Ta3W, (110) film, about 9 Å thick, with Mo for the outermost W / GGA-PBEsol / mean NN distance: 2.712 angstrom / thickness between the outermost atoms: 6.815 angstrom / distance from a substituent to the closest unsubstituted atom of the slab: 2.678 angstrom
TaCo2Al5 (I4/mmm), (100) surface, 3.9 Å film / r2SCAN meta-GGA / mean NN distance: 2.467 angstrom / separation of the film's two opposite outermost atomic planes: 2.108 angstrom / minimum atomic pair distance r<sub>min</sub>: 2.407 angstrom
Ca<sub>3</sub>Mg<sub>4</sub>(0001) surface (P6<sub>3</sub>/m, #176), film 8.2 angstroms in thickness / r2SCAN meta-GGA / mean NN distance: 3.332 angstrom / separation of the film's two opposite outermost atomic planes: 5.700 angstrom / minimum atomic pair distance r<sub>min</sub>: 3.193 angstrom
Zr<sub>3</sub>Ir<sub>2</sub>RhGa<sub>3</sub>(10-10) surface (P-62m, #189), film 18.6 angstroms in thickness / r2SCAN meta-GGA / mean NN distance: 2.638 angstrom / separation of the film's two opposite outermost atomic planes: 16.92 angstrom / minimum atomic pair distance r<sub>min</sub>: 2.552 angstrom